DFT results

We ran DFT (r2SCAN) on Mg5Ta4O15 in P1, #1 and found that its cell volume per atom is 11.3 Å^3/atom.
When Ni26Rh2Pd6Pt43Zn in P3, #143 is calculated with DFT (r2SCAN), the cell volume per atom is 14.0 Å^3/atom.
When Ca2Hg5In in Pmmn, #59 is calculated with r2SCAN+rVV10, the cell volume per atom is 24.1 Å^3/atom.
When Ni8Pt8B in I4/mmm is calculated with DFT (r2SCAN), the cell volume per atom is 12.8 Å^3/atom.